DFT results

We ran the study of a defect (r2SCAN, against HSE06's band edges, with one trapped carrier's self-interaction removed) on Na incorporated on the Y sublattice in monoclinic Y2WO6 and found that its ΔHf of the defect at EF = E_VBM + Eg/2 in its most favorable growth limit is 1.45 eV. When the (216) surface of La2ZrO5 (Pnma) is calculated with DFT (r2SCAN), the specific surface energy is 0.96 J m-2.